DFT results

formula & space group & case & functional & remark & energy of the lowest plasmon for the best-conducting or the mean polarisation [eV] \\
\hline
PdCuZn2 & Fm-3m & - & r2SCAN, for the best-conducting or the mean polarisation & - & 13.13 \\
TaSe4 & #66 & - & r2SCAN, for the best-conducting or the mean polarisation & - & 1.23 \\
NbGeSb & #129 & wavelength: 633, thickness: 10 & r2SCAN, for the best-conducting or the mean polarisation & - & 18.74 \\
half-Heusler MgCuBi & #216 & - & r2SCAN+rVV10, for the best-conducting or the mean polarisation & - & 0.65 \\
Ca2ZnGe3 & #194 & - & r2SCAN, for the best-conducting or the mean polarisation & - & 14.19 \\
double perovskite Ba2YIrO6 & - & - & r2SCAN, for the best-conducting or the mean polarisation & - & 0.98 \\
LuNi2Ge2 & #139 & - & r2SCAN, for the best-conducting or the mean polarisation & - & 17.43 \\
HfTiCF2 & P3m1 & - & r2SCAN+rVV10, for the best-conducting or the mean polarisation & - & 7.24 \\
LiCa2CuSb4 & #6 & - & r2SCAN+rVV10, for the best-conducting or the mean polarisation & - & 2.78 \\
AgAl4 & P63/mmc & wavelength: 633, thickness: 10 & r2SCAN+rVV10, for the best-conducting or the mean polarisation & - & 15.37 \\
Ti3Ta2Mo2Zn & #123 & wavelength: 633, thickness: 10 & r2SCAN, for the best-conducting or the mean polarisation & - & 15.04 \\
Na2CdPb & #216 & - & r2SCAN, for the best-conducting or the mean polarisation & above a zero of ε1 at 0.42 eV that is too damped to count & 9.15 \\